{"compound": "InBSb2", "space_group": "P-4m2", "system": "Sn substituting for In, 1 in 8", "method": "GGA-PBE", "remark": "doubtful: it includes the strain energy of another functional's geometry", "ΔE_sub [eV]": 0.57}
{"compound": "fluorite-type nickel disilicide", "system": "indium substituting for silicon, 1 out of 16", "method": "r²SCAN", "ΔE_sub [eV]": 0.91}
{"compound": "HfZrS2Se2", "space_group": "P-3m1", "system": "tellurium substituting for sulfur, 1 out of 8", "method": "DFT-LDA", "remark": "doubtful: it includes the strain energy of another functional's geometry", "ΔE_sub [eV]": 1.35}
{"compound": "ThPt2", "space_group": "Fd-3m", "system": "Sr substituting for Th, 1 in 8", "method": "r²SCAN", "ΔE_sub [eV]": 0.16}
{"compound": "WMoS3Te", "space_group": "P3m1", "system": "selenium substituting for sulfur (site 5 of 6), 1 out of 18", "method": "optB88-vdW", "remark": "doubtful: it includes the strain energy of another functional's geometry", "ΔE_sub [eV]": 0.49}
{"compound": "TaMo", "space_group": "Pm-3m", "system": "Hf substituting for Ta, 1 in 16", "method": "PET-MAD-S 1.6 (machine-learned potential)", "ΔE_sub [eV]": 0.33}
{"compound": "MgAuGa", "space_group": "P31m", "system": "Ag substituting for Au (next to 6 Ga and 3 Mg), 1 in 9", "method": "GGA-PBEsol", "ΔE_sub [eV]": 0.75}
{"compound": "low cristobalite (silica)", "system": "antimony substituting for silicon, 1 out of 8", "method": "GGA-PBE", "remark": "doubtful: it includes the strain energy of another functional's geometry", "ΔE_sub [eV]": 6.72}
{"compound": "Ti2CGe MAX phase", "system": "zirconium substituting for titanium, 1 out of 16", "method": "GGA-PBE", "ΔE_sub [eV]": 0.26}
{"compound": "InGaN2", "space_group": "Cm", "system": "Sn substituting for Ga (site 2 of 3), 1 in 9", "method": "r²SCAN+D3(BJ)-ATM", "ΔE_sub [eV]": 1.86}
{"compound": "Al2PAs", "space_group": "R3m", "system": "Pb substituting for Al (next to 3 As and 1 P), under +0.5% of biaxial strain in the (0001) plane ({111} on the underlying cubic axes), 1 in 14", "method": "MS2", "remark": "doubtful: it includes the strain energy of another functional's geometry", "ΔE_sub [eV]": 2.85}
{"compound": "NiAs-type MnSe", "space_group": "P63/mmc", "system": "Ag substituting for Mn, 1 in 18", "method": "GGA-PBE", "ΔE_sub [eV]": 0.97}
{"compound": "CoCuAl3", "space_group": "P3m1", "system": "nickel substituting for copper, 1 out of 6", "method": "GGA-PBE", "remark": "doubtful: it includes the strain energy of another functional's geometry", "ΔE_sub [eV]": -0.68}
{"compound": "aluminum diboride", "space_group": "P6/mmm", "system": "lead substituting for aluminum, 1 out of 18", "method": "LAK", "remark": "doubtful: it includes the strain energy of another functional's geometry", "ΔE_sub [eV]": 6.08}
{"compound": "strontium titanate", "space_group": "Pm", "system": "nickel substituting for titanium, 1 out of 6", "method": "GGA-PBEsol", "ΔE_sub [eV]": 8.01}
{"compound": "PtBiTe", "space_group": "P213", "system": "bromine substituting for tellurium, 1 out of 8", "method": "SCAN", "remark": "doubtful: it includes the strain energy of another functional's geometry", "ΔE_sub [eV]": 0.59}
{"compound": "HfZr3O8", "space_group": "Pmm2", "system": "bismuth substituting for zirconium (site 2 of 2), 1 out of 6", "method": "GGA-PBEsol", "ΔE_sub [eV]": 8.09}
{"compound": "ScBS3", "space_group": "I-4m2", "system": "Si substituting for B, 1 in 5", "method": "GGA-PBEsol", "ΔE_sub [eV]": -1.65}
{"compound": "TiNbAl6", "space_group": "P4/mmm", "system": "Sn substituting for Al (next to 8 Al and 4 Nb), 1 in 24", "method": "r²SCAN", "ΔE_sub [eV]": 1.25}
{"compound": "GaAl2N3", "space_group": "P3m1", "system": "silicon substituting for gallium, 1 out of 4", "method": "GGA-PBEsol", "ΔE_sub [eV]": 0.09}
{"compound": "W2Mo2S7Te", "space_group": "P3m1", "system": "nitrogen substituting for sulfur (site 5 of 7), 1 out of 21", "method": "GGA-PBEsol", "remark": "doubtful: it includes the strain energy of another functional's geometry", "ΔE_sub [eV]": 1.44}
{"compound": "Ge4Se3S", "system": "Sb substituting for S in a sheet, 1 in 4", "method": "PET-OMat-S (machine-learned potential)", "ΔE_sub [eV]": 1.38}
{"compound": "FeCoNi", "space_group": "I4mm", "system": "aluminum substituting for cobalt, 1 out of 9", "method": "SevenNet-l3i5 (machine-learned potential)", "ΔE_sub [eV]": -1.01}
{"compound": "Hf4ZrN5", "space_group": "C2/m", "system": "carbon substituting for nitrogen (site 3 of 3), 1 out of 15", "method": "r²SCAN", "remark": "doubtful: it includes the strain energy of another functional's geometry", "ΔE_sub [eV]": 1.07}